Simulation summary

At the HSE06 level, the point defect Al(Hf) in monoclinic HfO2 [P21/c] (total spin moment of 1 μB in the 0 charge state and 0 μB in the -1 charge state) (remark: the same atoms are lower as another defect; from an extrapolated curve; such values missed their lab check) shows an E_rel (q = 0, from the q = -1 geometry) of 1.08 eV and a mean number of phonons emitted (Huang–Rhys factor) on relaxing in charge state 0 from the charge -1 geometry of 32.
According to RPBE//rev-vdW-DF2, the surface step MoBr4* + H* ⟶ MoBr3* + HBr* on Mo3Si(110) terminated by Si (remark: probably too high; only an estimate, as no saddle converged) has an Ea relative to separately adsorbed reactants of 0.93 eV.
At the r2SCAN ΔSCF on r2SCAN+rVV10 geometries level, a surface O atom (bonded to H, and to C of the adsorbate; donating an H bond to O; 1.2 Å above the adsorbate-free surface's top heavy atom) beside reacted CO2 (turned into CHO3 (with OH from the slab, on In and Zn)) on amorphous InGaZnO4 with 6.9 OH per nm² (coverage 0.86 per nm²) (remark: its lab check passed, but had no case like this; one small patch, and a learned potential made the glass; the surface is metastable, as it has a lower form; other products may be lower) shows an EB(O 1s) (adsorbate-free surface E_vac = 0, calibrated to one experimental line) of 538.15 eV, an O 1s relative binding energy (substrate line set to zero) of 3.60 eV, an O 1s initial-state shift vs. the substrate line of 1.69 eV and a core-hole screening contribution to the O 1s BE shift relative to the substrate signal of 1.91 eV.
According to transition-state theory on HSE06-D3(BJ)//r2SCAN+rVV10, the reaction [C6H4S]H* + RuO4 → [C6H4S]ORuO2(OH)* at a full inhibitor layer of benzenethiol (bound by PhSH + NH2* → C6H5S* + NH3; 3.4 per nm²), less one molecule per cell, on amorphous Si3N4, surface groups: 4.3 NH2/nm² + 4.3 NH/nm² (1.16 nm² slab cell, gas phase at 10 Pa) (remark: not checked against measurements; from a constrained structure, not a true saddle; its edge-sharing tetrahedra may be unusually reactive; one patch of a glass that a learned potential made; the slab has a lower form; the true top may be higher; with estimated vibrations) has a base-10 logarithm of the per-site net rate in s⁻¹ at 150 °C, assuming no competing reactions of -5.2, a base-10 logarithm of the per-site net rate in s⁻¹ at 250 °C, assuming no competing reactions of -4.2 and a base-10 logarithm of the per-site net rate in s⁻¹ at 350 °C, assuming no competing reactions of -3.5.
According to harmonic transition-state theory on optB88-vdW//rev-vdW-DF2, the reaction N2* → 2 N* on Mo(110) precovered with 5.3 CN per nm² (1.12 nm² cell) (remark: the same calculation in rev-vdW-DF2 missed its lab check on clean surfaces' barriers; the layer rearranges into a higher form than its reference, and a lower one may exist) has a 200 °C forward rate constant, log10(k/s⁻¹) of 5.4, a 300 °C forward rate constant, log10(k/s⁻¹) of 6.7, a 400 °C forward rate constant, log10(k/s⁻¹) of 7.6 and a log10 of the reverse reaction rate per site in s⁻¹ at unit coverages and 300 °C of -11.2.
At the r2SCAN ΔSCF on r2SCAN+rVV10 geometries level, a surface Al atom (bonded to 3 O, and to N of the adsorbate; 0.3 Å above the adsorbate-free surface's top heavy atom; one of 2 alike) beside intact adsorbed SiH(NMe2)3 on bare (0001) surface of α-Al2O3 (areal coverage of 0.73 per square nanometer) (remark: its lab check passed, but had no case like this; its calibration, in a metal, may not carry over) shows an EB(Al 2p3/2) (adsorbate-free surface E_vac = 0, calibrated to one experimental line) of 78.35 eV.
At the RPBE//rev-vdW-DF2 level, CCHCHCC* → CHCHC* + C2* on Ru(10-15) (remark: not checked against measurements) shows a ΔE of reaction with adsorbates at infinite separation of -0.25 eV.
At the HSE06-D3(BJ)//r2SCAN+rVV10 with a CCSD(T) cluster correction level, the etch step (*O)SiF3 + HCl(g) + H2O(g) → *OH + H2O(g) + SiClF3(g) (HCl breaking the last Si-O back bond, with H2O as the proton's relay; once the site has reacted with 1 HF) on (0001)-oriented α-quartz (SiO2) with 9.7 × 10¹⁴ geminal surface hydroxyls per cm² (1.44 nm² supercell) (remark: not checked against measurements; a proton is already shared or passed in the adsorbed state) shows a coadsorption energy E_coads of both reactant molecules (negative = bound) of -0.77 eV.
According to ωB97M-V/SMD//B3LYP-D4, the aqueous cleavage of the Ta-O bond of TaO(OH)2-OTaO(OH)2 (a cluster model of Ta2O5) by HF2⁻ (3 further explicit waters, etchant at 1 mol/L, a path on which the metal first binds the new group) (remark: this method missed its lab check; no saddle was found, so a constrained structure stands in for it; includes the metal's uptake of water; the metal may hold too few waters; forms with a further bridge, which can be much lower, were left out) has a ΔG(isolated reactants → Ta–O cleavage TS4) at 25 °C of -75.3 kJ mol⁻¹.
At the r2SCAN+rVV10//rev-vdW-DF2 level, CH3N(CH3)CH2C(CH2)O adsorbed on Cu(111) (remark: the same calculation in rev-vdW-DF2 missed its lab check) shows a reaction energy of formation from gaseous CH4, H2O, NH3 and H2 of 5.14 eV.
According to r2SCAN+rVV10//rev-vdW-DF2, an adlayer of C2H4 on Si-terminated IrSi(011) (axes b < a < c) (1.57 nm² surface supercell) (remark: not checked against measurements; a forced packing, past saturation; lies above a mixture of thinner and denser layers in rev-vdW-DF2) has an integral adsorption energy per adsorbate at 5.7 nm⁻² (negative if bound) of -1.26 eV.
At the one-shot HSE06 on r2SCAN+rVV10 orbitals and geometries level, a T-phase (P42/nmc) Hf0.5Zr0.5O2 (110) film with 6 layers of metal ions and vacuum on both sides (top and bottom each with 2 replacement(s) of one O by 2 F per 26 Å² cell, alternating atomic layers of Hf and Zr, (hkl) in the 3.6 × 3.6 × 5.2 Å setting) (remark: not checked against measurements; it may have no barrier to the lower form; only metastable; the k-mesh can miss a band edge) shows an ionisation energy (mean of both faces) of 8.79 eV, an Eea averaged over the two sides of 2.79 eV and a computed band-gap energy (counting any surface states) of 6.00 eV.